First-principles data

The initial uptake of HfCl4 after the inhibitor trimethoxy(phenyl)silane (100 Pa; a full layer wherever it stays) on Cu(111) (clean) vs. a-SiO2 (4.1 OH nm⁻²) (precursor at 10 Pa) was studied in transition-state theory on r2SCAN+rVV10 (no better than guessing on published processes) (remark: this method missed its lab check on sticking probabilities; first steps on ideal surfaces, not a film's selectivity; one patch of a glass that a learned potential made; the limits are for a further step that takes 1 s or no time; the slab has a lower form; this approach missed its lab check on selectivity), where its lower bound on log10 of the ratio of uptake rates, Cu(111) to SiO2, at 150 °C equals -3.0, its lower bound on log10 of the ratio of uptake rates, Cu(111) to SiO2, at 250 °C equals -5.5, its lower bound on log10 of the ratio of uptake rates, Cu(111) to SiO2, at 350 °C equals -7.1, its upper limit of the common logarithm of the uptake rate on Cu(111) divided by that on SiO2, 150 °C equals 0.0, its upper limit of the common logarithm of the uptake rate on Cu(111) divided by that on SiO2, 250 °C equals 0.0 and its upper limit of the common logarithm of the uptake rate on Cu(111) divided by that on SiO2, 350 °C equals 0.0.